According to r2SCAN molecular dynamics, the recoil ejection of Mo from the surface of bare β-Mo2N(001) (kick along the outward normal to the Mo atom, which has 2 Mo-N bonds to the surface and lies 0.43 Å below the highest atom, 1.44 nm² cell at 0 K, one trajectory after a recoil of 7.835 eV) has an elevation of Mo relative to its starting height at an elapsed time of 14.6 fs of 0.56 Å, an elevation of Mo relative to its starting height at an elapsed time of 27.37 fs of 1.01 Å, an elevation of Mo relative to its starting height at an elapsed time of 44.12 fs of 1.52 Å, an elevation of Mo relative to its starting height at an elapsed time of 63.76 fs of 2.01 Å, an elevation of Mo relative to its starting height at an elapsed time of 89.03 fs of 2.50 Å and an elevation of Mo relative to its starting height at an elapsed time of 122.71 fs of 3.03 Å.